Simulation summary

Crystal & Symmetry & Case & Method & Remark & Result \\
\hline
orthorhombic Ge1 Na2 S2 Se1 & Cmc2_1, no. 36 & - & r2SCAN meta-GGA & - & volume 26.3 Å^3/atom \\
monoclinic Ca2 Li3 N4 P1 & P2_1/m, no. 11 & (101) surface & r2SCAN meta-GGA & - & γ_surf 1.01 J m-2 \\
HgAl2F6 & Fd-3m & - & HSE06 hybrid DFT & - & calculated Eg (direct) 5.27 eV \\
triclinic Ba16 Be1 F48 V7 & P-1, no. 2 & - & r2SCAN+U & the magnetic order is undecided & maximum local magnetic moment 2.22 μB; magnetisation μ0M 0.03 T; energy of the lowest non-ferromagnetic order relative to the ferromagnetic state 0.0 meV per magnetic atom \\
cubic ordered Mg0.75Hg0.25S & P-43m, no. 215 & - & HSE06 hybrid DFT & - & calculated E_gap 2.98 eV \\
trigonal Al2 Ge2 Tm1 & P-3m1, no. 164 & (01-12) surface & r2SCAN meta-GGA & - & γ_surf 0.71 J m-2 \\
cubic Al1 F6 Sc1 & Fm-3m, no. 225 & - & HSE06 hybrid DFT & - & calculated E_gap 9.22 eV \\
MoFeGe & F-43m & (110) surface, no spin & r2SCAN meta-GGA & - & γ_surf 2.72 J m-2 \\
CoGe4As2 & P-3m1 & (0001) surface, no spin & r2SCAN meta-GGA & - & work function 4.79 eV \\
Fe7Co4Ga & P-1 & (12-1) surface & r2SCAN meta-GGA & - & work function 4.82 eV \\
rhombohedral Ba1 La1 Mg1 O6 Ta1 & R3, no. 146 & - & HSE06 hybrid DFT & - & formation energy from the elements -3.18 eV per atom \\
RbNa2Al3Ti6N12 & P-3m1 & - & r2SCAN+rVV10 & - & formation energy from the elements -1.48 eV per atom \\
tetragonal Ga1 Re1 Si1 & P4/nmm, no. 129 & (001) surface & r2SCAN meta-GGA & - & work function 3.90 eV \\
Li3AgZn2In2Al2S10 & P1 & (011) surface & r2SCAN+rVV10 & - & γ_surf 0.69 J m-2 \\
SbBr3 & R-3 & - & HSE06 hybrid DFT & - & calculated Eg (direct) 3.36 eV; calculated band-gap energy (incl. SOC) 3.19 eV \\
orthorhombic Au5 Ba3 Mg1 & Pnma, no. 62 & - & r2SCAN meta-GGA & - & bulk modulus K 41 GPa \\
rhombohedral N4 V9 & R-3m, no. 166 & - & r2SCAN meta-GGA & - & rigidity modulus 112 GPa; Young modulus 295 GPa \\
trigonal H2 O1 Zn1 & P3m1, no. 156 & (11-21) surface & r2SCAN+rVV10 & - & γ_surf 0.46 J m-2 \\
trigonal Bi3 Ge2 Ni1 O18 Sb3 & P321, no. 150 & - & HSE06 hybrid DFT & - & calculated band-gap energy (incl. SOC) 1.97 eV \\
cubic La3 O6 Y1 & Ia-3, no. 206 & (111) surface & r2SCAN meta-GGA & - & ionization potential 4.92 eV \\
LiAg2SbS4 & I-4 & (100) surface & r2SCAN+rVV10 & - & γ_surf 0.50 J m-2 \\
rhombohedral Bi1 Pb2 Rb1 Se4 & R-3m, no. 166 & neutral Pb vacancy defect, Pb-rich conditions & r2SCAN+rVV10 & - & formation energy 3.16 eV \\
Ag3Al2Si3BO12 & Cc & - & HSE06 hybrid DFT & - & calculated E_gap 4.11 eV \\
tetragonal Ir2 Mg1 Nb2 Zn3 & I-42d, no. 122 & - & r2SCAN meta-GGA & - & crystal density 10.89 g/cm3; energy relative to the most stable decomposition products 60 meV per atom; cohesive energy Ec 4.53 eV per atom \\